DFT results

At the DFT (r2SCAN) level, Na3Ti14N18 [P-31m] shows a bulk modulus of 174 GPa.